{"compound": "bare Cu(111) versus amorphous SiO2 with 4.1 OH per nm²", "system": "initial uptake of (cyclopentadienyl)tris(dimethylamido)hafnium after the inhibitor benzenethiol (100 Pa; a full layer wherever it stays), precursor at 10 Pa", "method": "transition-state theory on optB88-vdW//r²SCAN+rVV10 (no better than guessing on published processes)", "remark": "r2SCAN+rVV10 missed its lab check on sticking probabilities; first steps on ideal surfaces, not a film's selectivity; one patch of a glass that a learned potential made; the limits are for a further step that takes 1 s or no time; the slab has a lower form; this approach missed its lab check on selectivity; uptake on Cu(111) is rough", "lower limit of log_10[R_uptake(Cu(111))/R_uptake(SiO2)] at 150 °C": -36.1, "lower limit of log_10[R_uptake(Cu(111))/R_uptake(SiO2)] at 250 °C": -30.4, "upper limit of log10(R_Cu(111)/R_SiO2) for uptake at 150 °C": -12.8, "upper limit of log10(R_Cu(111)/R_SiO2) for uptake at 250 °C": -11.6}